Simulation summary

Within vdW-DF3-opt2, Pd substituting for Ni (5-fold site) in SrNi2Ga2 (Cmme) (1 in 12) is found to have a density of states within about 0.4 eV of the Fermi level of 0.595 states/eV per atom.
Within r2SCAN, a CsAlSe2(001) slab (#15) (22.2-Å-thick slab) is found to have an ionization potential of 5.36 eV.
a CoPtNi2(100) slab (#119) (9.0-Å-thick slab) was studied in MACE-MPA-0 (machine-learned potential), where its surface energy equals 2.26 J/m².
Within PBEsol, a ScGa2AlO6(001) slab (#15) (7.7-Å-thick slab) is found to have an ionization potential of 6.51 eV.
A neutral In vacancy (V_In) (site 5 of 7) in In7GaP7Sb (#8) (32-atom cell, μi = μi(pure element)) was studied in HSE06 (remark: doubtful: it includes the strain energy of another functional's geometry), where its formation energy equals 4.40 eV.
Within r²SCAN+SOC, Sr2AgZn (#123) is found to have a density of states within about 0.2 eV of the Fermi level of 0.792 states/eV per atom and a mean Fermi velocity of 4.950 10⁵ m/s.
Within mBJ, calcium fluoride (#136) is found to have a calculated band gap of 10.32 eV. When CaF2 (Fm-3m) is measured, the band gap is 11.6 eV (band edge from absorption shoulder above the 11.2 eV exciton peak, VUV optical spectroscopy).
Within HISS, the (11-20) surface of LaCo2 (P6/mmm) (9.7 Å film) (remark: doubtful) is found to have a work function of 3.07 eV.